{"compound": "orthorhombic WLu2O6", "space_group": "P212121", "system": "missing tungsten atom (v_W), defect formation energy minimized over growth conditions", "method": "r2SCAN with HSE06 band edges", "formation energy in the +1 charge state with the Fermi level at the valence band maximum [eV]": 5.74, "formation energy in the 0 charge state with the Fermi level at the valence band maximum [eV]": 8.49, "formation energy in the -1 charge state with the Fermi level at the valence band maximum [eV]": 9.50, "formation energy in the -3 charge state with the Fermi level at the valence band maximum [eV]": 14.11, "formation energy in the -4 charge state with the Fermi level at the valence band maximum [eV]": 16.89, "formation energy in the -5 charge state with the Fermi level at the valence band maximum [eV]": 20.74}
{"compound": "tetragonal CdAg2O4", "space_group": "I41/a", "system": "cadmium interstitial (Cd_i), chemical potentials set by the host's decomposition products", "method": "r2SCAN with HSE06 band edges", "remark": "further charges may be stable", "formation energy in the +2 charge state with the Fermi level at the valence band maximum [eV]": 0.28}